compound & space group & system & functional & result & experiment \\
\hline
rhombohedral Ti$_3$Bi$_2$ & R$\bar{3}$m & - & r²SCAN & crystal density 8.65 g/cm^3; signed distance to the hull of all other phases (positive above) 20 meV/atom; cohesive energy E$_c$ 3.96 eV atom⁻¹; DOS at E$_F$ 0.52 per eV per atom & - \\
triclinic AlSb$_2$Te$_2$Br$_4$ & P$\bar{1}$ & - & r2SCAN+rVV10 & crystal density 4.66 g/cm^3; signed distance to the hull of all other phases (positive above) 1 meV/atom; cohesive energy E$_c$ 2.97 eV atom⁻¹ & - \\
orthorhombic Ag$_2$GeTeSe$_2$ & Imm2 & - & r2SCAN+rVV10 & crystal density 5.86 g/cm^3; signed distance to the hull of all other phases (positive above) 38 meV/atom; cohesive energy E$_c$ 3.20 eV atom⁻¹; DOS at E$_F$ 0.01 per eV per atom & - \\
orthorhombic BaSn & Cmcm & - & r²SCAN & crystal density 5.32 g/cm^3; cohesive energy E$_c$ 3.49 eV atom⁻¹; DOS at E$_F$ 0.253 per eV per atom & - \\
In8Te12S3 & C2/c & - & r2SCAN+rVV10 & crystal density 5.69 g/cm^3; signed distance to the hull of all other phases (positive above) -12 meV/atom; cohesive energy E$_c$ 3.09 eV atom⁻¹ & - \\
huntite-type neodymium iron borate & - & - & r2SCAN+U & crystal density 4.45 g/cm^3; signed distance to the hull of all other phases (positive above) 15 meV/atom & - \\
ZrRu4Ga3 & R-3m & - & r²SCAN & crystal density 10.14 g/cm^3; signed distance to the hull of all other phases (positive above) 10 meV/atom; cohesive energy E$_c$ 5.41 eV atom⁻¹; DOS at E$_F$ 0.70 per eV per atom & - \\
PdCd & P4/mmm & - & r²SCAN & crystal density 10.75 g/cm^3; signed distance to the hull of all other phases (positive above) -51 meV/atom; cohesive energy E$_c$ 3.05 eV atom⁻¹; DOS at E$_F$ 0.23 per eV per atom & - \\
tetragonal LiPdIn$_4$ & I4/mcm & - & r2SCAN+rVV10 & crystal density 7.61 g/cm^3; cohesive energy E$_c$ 3.13 eV atom⁻¹; DOS at E$_F$ 0.322 per eV per atom & - \\
Ca3PbS4 & Pmmm & - & r2SCAN+rVV10 & crystal density 3.97 g/cm^3; signed distance to the hull of all other phases (positive above) 18 meV/atom; cohesive energy E$_c$ 4.76 eV atom⁻¹ & - \\
tetragonal BiGa$_2$Se$_4$ & P4/nnc & - & r²SCAN & crystal density 5.62 g/cm^3; signed distance to the hull of all other phases (positive above) -35 meV/atom; cohesive energy E$_c$ 3.22 eV atom⁻¹ & - \\
Y15WPt16P16 & Fmm2 & no spin & r²SCAN & crystal density 9.49 g/cm^3; cohesive energy E$_c$ 5.88 eV atom⁻¹; DOS at E$_F$ 0.342 per eV per atom & - \\
CrTaO4 & I41md & - & r2SCAN+U & crystal density 7.54 g/cm^3; signed distance to the hull of all other phases (positive above) -21 meV/atom & - \\
monoclinic Sc$_2$AuGe & P2$_1$/m & - & r²SCAN & crystal density 7.49 g/cm^3; signed distance to the hull of all other phases (positive above) 40 meV/atom; cohesive energy E$_c$ 4.69 eV atom⁻¹; DOS at E$_F$ 0.68 per eV per atom & - \\
orthorhombic Na$_2$Ga$_2$GeS$_6$ & Fdd2 & - & r²SCAN & crystal density 2.86 g/cm^3; signed distance to the hull of all other phases (positive above) -28 meV/atom; cohesive energy E$_c$ 3.63 eV atom⁻¹ & density 2.944 g/cm³ (orthorhombic, from X-ray cell) \\
SiBr2Cl & C2/m & - & r²SCAN & crystal density 2.66 g/cm^3; signed distance to the hull of all other phases (positive above) 9 meV/atom; cohesive energy E$_c$ 3.16 eV atom⁻¹ & - \\